LiSr2SiO4F (P21/m) by HSE06 → calculated widest gap near the Fermi level 6.696 eV, calculated gap between filled and empty levels 6.696 eV
HfTeH2 (R3m, no. 160), Sb_Te, 1 out of 16 by HSE06 → calculated widest gap near the Fermi level 0.675 eV, calculated gap between filled and empty levels 0.000 eV
CsB3H8 (Cmcm), C substituting for B (5-fold site), 1 in 18 by HSE06 → calculated widest gap near the Fermi level 2.648 eV, calculated gap between filled and empty levels 2.648 eV, net spin moment of the cell 1 μB, largest spin moment on one atom 0.083 μB
In2Ga4Te5Se, I substituting for Te (site 3 of 5) in a sheet, 1 in 15 by HSE06 → calculated widest gap near the Fermi level 1.883 eV, calculated gap between filled and empty levels 0.000 eV